First-principles data

HfMoCo2Si2 (hafnium molybdenum cobalt silicide) (#31) / DFT-PBE / formation enthalpy: -0.69 eV atom⁻¹
ZrTiH4 (zirconium titanium hydride) (#12) / DFT-PBE / formation enthalpy: -0.50 eV atom⁻¹
Ge3S2Se (#164) / SCAN (remark: doubtful: it includes the strain energy of another functional's geometry) / formation enthalpy: -0.20 eV atom⁻¹
Pb5S2Se3 (#166) / DFT (r2SCAN) / formation enthalpy: -0.70 eV atom⁻¹
K2NiZnF6 (P4/mmm) / PBE+U / formation enthalpy: -2.75 eV atom⁻¹
TaNb3Te8 (tantalum niobium telluride) (#10) / DFT (LDA) (remark: doubtful: it includes the strain energy of another functional's geometry) / formation enthalpy: -0.42 eV atom⁻¹
CuAlGaSe4 (copper aluminum gallium selenide) (#82) / DFT (r2SCAN) / formation enthalpy: -0.63 eV atom⁻¹
MnZnSn2O6 (manganese zinc tin oxide) (#146) / DFT-PBE / formation enthalpy: -1.51 eV atom⁻¹
Cd5S2Se3 (#119) / optB86b-vdW / formation enthalpy: -0.61 eV atom⁻¹
AgCuIn intermetallic (#8) / rev-vdW-DF2 (remark: doubtful: it includes the strain energy of another functional's geometry) / formation enthalpy: 0.04 eV atom⁻¹
Nb2RuIrO8 (niobium ruthenium iridium oxide) (#65) / DFT-PBE / formation enthalpy: -1.78 eV atom⁻¹
MgZnO2 (magnesium zinc oxide) (#46) / SevenNet-l3i5 (machine-learned potential) / formation enthalpy: -2.02 eV atom⁻¹
TiZrTe4 (titanium zirconium telluride) (#10) / rev-vdW-DF2 / formation enthalpy: -0.80 eV atom⁻¹
AgCd2AlO4 (P2/m) / DFT-PBE / formation enthalpy: -1.33 eV atom⁻¹
NaCl-type PaN / rev-vdW-DF2 / formation enthalpy: -1.83 eV atom⁻¹
Y2ScInN4 (yttrium scandium indium nitride) (#8) / PET-OMAD-S+D3(BJ) (machine-learned potential) / formation enthalpy: -1.51 eV atom⁻¹
PdCuSn2 intermetallic (#156) / DFT-PBE / formation enthalpy: -0.27 eV atom⁻¹
W3P (tungsten phosphide) (#121) / MACE-MPA-0 (machine-learned potential) / formation enthalpy: -0.14 eV atom⁻¹
Eu6Ag6As17 (europium silver arsenide) (#217) / PBE+U / formation enthalpy: -0.44 eV atom⁻¹
Ga6N5As (#8) / PET-OMat-S (machine-learned potential) / formation enthalpy: -0.30 eV atom⁻¹
FePd3Pb2Sb2 (iron palladium lead antimonide) (#36) / DFT-PBE / formation enthalpy: -0.14 eV atom⁻¹
CaGe2 (P6/mmm) / MACE-MPA-0 (machine-learned potential) / formation enthalpy: -0.37 eV atom⁻¹
Rb2GeSnIBr5 (#47) / PET-OMat-S+D3(BJ) (machine-learned potential) / formation enthalpy: -1.33 eV atom⁻¹
HfSnS2Se2, freestanding sheet / DFT (r2SCAN) (remark: doubtful: it includes the strain energy of another functional's geometry) / formation enthalpy: -0.99 eV atom⁻¹
GeSiCSn (#160) / DFT (LDA) / formation enthalpy: 0.27 eV atom⁻¹
TaVMo2P4 (tantalum vanadium molybdenum phosphide) (#25) / DFT (LDA) (remark: doubtful: it includes the strain energy of another functional's geometry) / formation enthalpy: -0.87 eV atom⁻¹
La2AsO2 (#139) / SCAN (remark: doubtful: it includes the strain energy of another functional's geometry) / formation enthalpy: -2.98 eV atom⁻¹
spinel CuCr2Se4 / DFT (r2SCAN) (remark: doubtful: it includes the strain energy of another functional's geometry) / formation enthalpy: -0.67 eV atom⁻¹
Pt2Co2GeSi3 (#6) / LAK (remark: doubtful: it includes the strain energy of another functional's geometry) / formation enthalpy: -0.32 eV atom⁻¹
Zr3Pb3C4Ge2 (P3m1) / r2SCAN+rVV10 / formation enthalpy: 0.44 eV atom⁻¹
Hf7ZrN8 (P-6m2) / DFT-PBEsol / formation enthalpy: -1.95 eV atom⁻¹
Cu2AlGaO4 (copper aluminum gallium oxide) (#164) / DFT (r2SCAN) / formation enthalpy: -1.87 eV atom⁻¹